With r²SCAN+rVV10, we obtain for a Pbcn-phase HfO2 supercell with substitutional doping of 3.12 Ta per 100 cations and 1.56 N per 100 anions (zero external stress, random alloy modelled by one Hf31TaO63N SQS) a mean Bader charge of Ta of 2.92 e, a mean Bader charge of Hf of 2.74 e, a mean Bader charge of O of -1.37 e and a mean Bader charge of N of -1.63 e. Calculations on gaseous GaHF (name: fluorohydridogallium) with ωB97X-D3(BJ) yield a harmonic wavenumber (mode 1 of 3 in ascending order) of 541 cm-1, a harmonic wavenumber (mode 2 of 3 in ascending order) of 652 cm-1 and a harmonic wavenumber (mode 3 of 3 in ascending order) of 1771 cm-1. Calculations on an anatase-phase TiO2/ZrO2 superlattice with (100) interfaces (2 and 1 cation planes in turn, stress-free, space group C2/m, the ideal anatase cell's axes) with PBEsol on r²SCAN+rVV10 geometries (remark: this method missed its lab check) yield an optical permittivity along a of 6.17, an optical permittivity along b of 5.97 and an optical permittivity along c of 5.65. With r2SCAN, we obtain for the (111)-oriented NiSi2–N–NiSi2 sandwich with Si-terminated CaF2-structure leads and 8 interlayer atoms per nm² (listed from the bottom up, close-packed rows parallel, the two leads twinned) (remark: this method missed its lab check; an idealized interface; the parted faces rebuild; a lower structure may exist) a work of separation (at the weakest cut) of 2.03 J/m². Calculations on a C atom (in C5H7O2; bonded to 3 H and C; C-C 1.53 Å) of reacted acetylacetone (enol) (split into C5H7O2 (on Al and N) and H (on N)) on bare AlN (10-10) substrate (areal coverage of 1.08 per square nanometer) with r²SCAN+rVV10 (remark: other products may be lower) yield a bond length C-H of 1.09 Å and a height above the adsorbate-free surface's top heavy atom of 2.3 Å. With harmonic transition-state theory on rev-vdW-DF2, we obtain for the reaction Zn(Me-amd)* → Zn* + Me-amd* on Cu(111) (Me-amd: N,N'-dimethylacetamidinate) (remark: this method missed its lab check on barriers; the saddle has no imaginary mode on a rigid slab) a log10 of the forward rate constant in s⁻¹ (200 °C) of 11.8, a log10 of the forward rate constant in s⁻¹ (300 °C) of 11.9, a log10 of the forward rate constant in s⁻¹ (400 °C) of 12.0 and a log10 of the backward rate constant in s⁻¹ (300 °C, per site at unit coverages) of 11.3. Calculations on the reaction CH3CH2I(g) → C(s) + CH4(g) + HI(g) with RPBE//rev-vdW-DF2 (remark: not checked against measurements) yield an electronic reaction energy of -0.18 eV, a reaction free energy with each gas at 1 bar (200 °C) of -0.86 eV, a reaction free energy with each gas at 1 bar (300 °C) of -0.97 eV and a reaction free energy with each gas at 1 bar (400 °C) of -1.08 eV. With r2SCAN, we obtain for an interstitial Ta atom (Ta_i) in monoclinic hafnium oxide (total magnetization (μB): 1 for q = +2, 0 for q = +1) (remark: this method missed its lab check) a transition level above valence band (+2/+1) of 3.32 eV and a transition level below conduction band (+2/+1) of 1.26 eV. Calculations on a Zn atom (bonded to 4 O; 3.15 Å from the defect) at an O vacancy holding one H (charge -1; as H on metal; the missing O was bonded to 2 In and 1 Zn; nearest metals In at 2.0 Å, In at 2.1 Å, Zn at 2.7 Å, Zn at 3.5 Å and In at 3.6 Å) in amorphous InGaZnO4 of low density (5.53 g/cm³) with LAK on r²SCAN geometries (remark: such values missed their lab check; a learned potential made the glass; it may ionize in a larger cell; metals trap two of the electrons, and in HSE06 such forms are almost never as stable as charge +1) yield a quadrupole coupling C_Q of ⁶⁷Zn of -21.4 MHz. With r2SCAN, we obtain for an interstitial C atom (C_i) in tetragonal dititanium nitride (P42/mnm) (other low-energy position, C in place of a host N pushed off-site, C neighbors Ti ×6 and N ×1, C offset 0.13 Å from the nearest regular N lattice site) (remark: rough, from a coarse k-mesh) a relaxation volume of 4.3 Å³. With ωB97M(2) with measured sublimation enthalpies and rev-vdW-DF2's formation energy of the solid, we obtain for the reaction Ti(CH3)2Cp2(g) + 2/3 Si3H8(g) → TiSi2(s) + 12/5 CpH(g) + 52/15 H2(g) (remark: the same calculation in ωB97M-V missed its lab check) a reaction enthalpy at 298 K of 0.54 eV. With harmonic transition-state theory on RPBE//rev-vdW-DF2, we obtain for the surface reaction cyclo[CH2CH2CH2CH2CH](ads) → cyclo[CH2CH2CH2CHCH](ads) + H(ads) on Rh(111) (remark: the saddle is mainly another motion than the bond's breaking) a log10 of the forward rate constant in s⁻¹ (200 °C) of 9.8, a log10 of the forward rate constant in s⁻¹ (300 °C) of 10.3, a log10 of the forward rate constant in s⁻¹ (400 °C) of 10.6 and a log10 of the backward rate constant in s⁻¹ (300 °C, per site at unit coverages) of 6.9. With PBEsol at r²SCAN's lattice, we obtain for an interstitial N atom (N_i) in baddeleyite (zirconia) (charge +2, C1 symmetry, local vibrational mode: the 2nd highest of 2, an asymmetric O-N-O stretch) (remark: its lab check passed, but had no case like this) a harmonic wavenumber of 933 cm-1. Calculations on BH3 adsorbed on bare RuAl(110) (coverage 1.00 per nm², intact) with r²SCAN+rVV10 (remark: partly dissociated, with a bond stretched by over 18%) yield a deformation energy of the surface of 0.10 eV, a deformation energy of the adsorbate of 2.13 eV, an interaction energy of the deformed adsorbate and surface of -5.14 eV, a nonlocal dispersion term of the adsorption energy of -0.18 eV, a zero-point energy change on adsorption of 0.00 eV and a highest harmonic wavenumber of the adsorbate of 2527 cm-1. With PBEsol ΔSCF on r²SCAN+rVV10 geometries, we obtain for a Br atom (bonded to Al of the surface) of reacted HBr (split into Br (on Al) and H (on O)) on clean α-Al2O3(0001) (areal coverage of 0.73 per square nanometer) (remark: not checked against measurements; other products may be lower) a core-level Br 3d5/2 binding-energy shift (relative to Br bonded to H in gaseous HBr) of -3.38 eV. With optB88-vdW//rev-vdW-DF2, we obtain for the reaction Ru(cymene)(chd)* → Ru(cyclo[CH2CHCHCHCHCH])(cymene)* + H* on Ru(10-11) (chd: 1,3-cyclohexadiene, cymene: p-cymene) (remark: the same calculation in rev-vdW-DF2 missed its lab check; a lower path, on which other bonds change too, may exist) an activation barrier from the adsorbed reactant of 0.73 eV and an energy of the transition state relative to the gas-phase reactant of -1.21 eV.